First-principles data

Crystal, Symmetry, Case, Method, Remark, Result
YSc3GaN5, Imm2, -, DFT-PBEsol, -, m_h* (harmonic average over directions) 0.428 m₀
CsBi2F7, "Cmmm, No. 65", -, DFT-PBEsol, -, m_h* (harmonic average over directions) 0.789 m₀; G_Hill 17.04 GPa; VRH Young's modulus 45.88 GPa; isotropic Poisson ratio (VRH) 0.347; longitudinal sound speed in the polycrystalline material 3.532 km s⁻¹
Er2Zr2O7, "C2/m, No. 12", -, DFT-PBEsol, doubtful, m_h* (harmonic average over directions) 7.937 m₀
Sn3Pt2S10, "C2/m, No. 12", "2D sheet, 2-layer slab", rVV10, -, m_h* (harmonic average over directions) 1.130 m₀
Pb4Sn2Mg2Te7S, "P1, No. 1", -, DFT-PBEsol, -, m_h* (harmonic average over directions) 0.124 m₀; excess enthalpy over a mechanical mixture of C2/m Pb2SnMgTe4 and C2/m Pb2SnMgS4 12.09 meV/atom
CoO8Cl2, R-3, -, DFT-HSE06, "doubtful: differences from other cells or methods may come from unequal k-meshes, smearings or other settings", m_h* (harmonic average over directions) 5.070 m₀
In4AlN5, Cm, -, DFT-r2SCAN, -, m_h* (harmonic average over directions) 0.167 m₀
Be4ZnCd3S2Te6, Fmm2, -, HLE16, -, m_h* (harmonic average over directions) 0.445 m₀
Sr2Sc2O5, "C2/m, No. 12", -, BLYP, -, m_h* (harmonic average over directions) 1.462 m₀
SnZnS2, P63mc, -, rVV10, -, m_h* (harmonic average over directions) 0.544 m₀
InMnF3, "Ama2, No. 40", -, DFT-PBEsol, not the ground state; doubtful: it relaxed to a cell whose proportions differ from the given one's by over 8%, m_h* (harmonic average over directions) 3.371 m₀; max. atomic spin moment m_s 4.151 Bohr magnetons
CdHgZn2S4, I-4, -, rMS-RPBEl, -, m_h* (harmonic average over directions) 0.312 m₀
W4S6TeSe, "Pm, No. 6", -, optB88-vdW, -, m_h* (harmonic average over directions) 0.807 m₀
SrYAuS3, "P21/m, No. 11", -, DFT-r2SCAN, doubtful, m_h* (harmonic average over directions) 0.685 m₀
CuAsO2, "C2, No. 5", -, DFT-r2SCAN, doubtful: two programs disagree under PBEsol, m_h* (harmonic average over directions) 1.046 m₀
CsHg2GaTe4, "I222, No. 23", -, rMS-RPBEl, -, m_h* (harmonic average over directions) 1.066 m₀